First-principles data

HSE06 on r²SCAN+rVV10 geometries gives antipolar orthorhombic (Pbca) ZrO2 with La on 6.25% of the cation sites and compensating vacancies on 1.56% of the O sites (clamped to the polar phase's (111) plane at -2% biaxial strain, in its own lowest orientation, one quasi-random Zr30La2O63 cell) (remark: not checked against measurements) an energy relative to the polar orthorhombic Pca2_1 film of 5.2 meV per formula unit.
r²SCAN+rVV10 predicts that monoclinic P21/c Hf0.5Zr0.5O2 with 3.12% anion-site N doping and 1.56% of O sites vacant for charge compensation (polar-phase (111) in-plane lattice, ε_∥ = +2%, this phase in its lowest-energy epitaxial orientation, single quasirandom Hf16Zr16O61N2 supercell) (remark: not checked against measurements) has an energy relative to the polar orthorhombic Pca2_1 film of -17.9 meV per formula unit.
r²SCAN+rVV10 predicts that polar orthorhombic (Pca21) ZrO2 (film constrained in plane to the (101) net of the polar phase, biaxially strained by +3%, in its own energetically favored orientation) (remark: not checked against measurements) has an energy relative to the polar orthorhombic Pca2_1 film of 0.0 meV per formula unit.
HSE06 on r²SCAN+rVV10 geometries predicts that HfO2 with the monoclinic P21/c structure, In acceptors on 6.25% of the cation sublattice, O-site vacancies (1.56%) providing charge compensation (polar-phase (111) in-plane lattice, ε_∥ = 0%, this phase in its lowest-energy epitaxial orientation, single quasirandom Hf30In2O63 supercell) (remark: not checked against measurements; the monoclinic phase is strongly distorted) has an energy relative to the polar orthorhombic Pca2_1 film of 4.3 meV per formula unit.
DFT (PBEsol) gives tetragonal (P42/nmc) ZrO2:Ga with Ga at a cation-site fraction of 6.25% and compensating V_O at an O-site fraction of 1.56% (polar-phase (001) in-plane lattice, ε_∥ = 0%, this phase in its lowest-energy epitaxial orientation, single quasirandom Zr30Ga2O63 supercell) (remark: the same calculation in r2SCAN+rVV10 missed its lab check) an energy relative to the polar orthorhombic Pca2_1 film of 1.5 meV per formula unit.
DFT (r2SCAN) gives polar orthorhombic (Pca21) ZrO2 with Al on 6.25% of the cation sites and Ta on 6.25% of the cation sites (polar-phase (001) in-plane lattice, ε_∥ = -2%, this phase in its lowest-energy epitaxial orientation, single quasirandom Zr28Al2Ta2O64 supercell) (remark: not checked against measurements) an energy relative to the polar orthorhombic Pca2_1 film of -9.4 meV per formula unit.
HSE06 on r²SCAN+rVV10 geometries predicts that antipolar orthorhombic (Pbca) Hf0.5Zr0.5O2 doped with 12.5 cat.% La, charge-compensated by oxygen vacancies on 3.12% of the O sites (polar-phase (001) in-plane lattice, ε_∥ = 0%, this phase in its lowest-energy epitaxial orientation, single quasirandom Hf14Zr14La4O62 supercell) (remark: not checked against measurements) has an energy relative to the polar orthorhombic Pca2_1 film of 6.7 meV per formula unit.
DFT (r2SCAN) gives ZrO2 with the monoclinic P21/c structure, Zn acceptors on 3.12% of the cation sublattice, O-site vacancies (1.56%) providing charge compensation (polar-phase (001) in-plane lattice, ε_∥ = -2%, this phase in its lowest-energy epitaxial orientation, single quasirandom Zr31ZnO63 supercell) (remark: not checked against measurements) an energy relative to the polar orthorhombic Pca2_1 film of -39.3 meV per formula unit.